| Compound | Symmetry | Case | Method | Calculated lowest direct band-gap energy E_dir [eV] |
|---|---|---|---|---|
| Ca2ZnO2Cl2 | No. 139 | at 10 GPa | PBE0@PBE | 6.257 |